Simulation summary

GGA-PBEsol gives a (11-20)-oriented Hg2S5Zn3 surface (No. 160) (d_slab = 3.9 Å) an E_vac − E_VBM of 5.85 eV.
GGA-PBE gives GeSi5 (No. 156) an average volume per atom of 21.0 Å3/atom.
r2SCAN meta-GGA gives a (010)-oriented Al4As3P surface (No. 8) (d_slab = 6.0 Å) an E_vac − E_VBM of 5.79 eV.
r2SCAN+rVV10 gives a neutral H interstitial in BaZrO3 (I4/mcm) (30-atom cell, from the pure elements) (remark: doubtful: it includes the strain energy of another functional's geometry) a ΔE_f of 2.33 eV.
GGA-PBEsol gives the point defect Al_Si (next to 4 Si) in SiSn (No. 156) (1 in every 12 substituted) a lattice parameter a of 4.203 Å, a unit-cell edge length c of 10.56 Å, a ⟨d_NN⟩ (dopant site, 4-fold coordination) of 2.516 Å and a relative change in mean atomic volume of 0.708 %.
DFT-LDA predicts that the (11-20) surface of MgCdZn2O4 (P3m1) (8.3 Å film) has a calculated band gap of 1.23 eV.
DFT-LDA predicts that a (010)-oriented IrO4Ti surface (No. 65) (d_slab = 9.8 Å) has a N(E) within ~0.2 eV of E_F of 0.517 states/eV per atom.
r2SCAN+rVV10 predicts that a (11-20)-oriented LaO6Y3 surface (No. 156) (d_slab = 5.6 Å) has a calculated lowest direct band-gap energy E_dir of 3.013 eV.